Simulation summary

compound, symmetry, case, method, result
ordered InAl0.5Ga0.5Se3, P1, "+2.25% uniaxial strain along [001], other dimensions held", BEEF-vdW, theoretical band gap 1.15 eV
ordered In0.2Al0.8P0.2Sb0.8, I-4, at 1 GPa, HSE06, volume 27.7 Å³ per atom